DFT results

BN (boron nitride) (#216), iridium dopant on a boron site by r²SCAN => distance between Ir and its nearest neighbor N in the -1 charge state 1.92 Å, Ir dopant offset from the lattice site at q = -1 0.00 Å, distance between Ir and its nearest neighbor N in the -2 charge state 1.92 Å, Ir dopant offset from the lattice site at q = -2 0.11 Å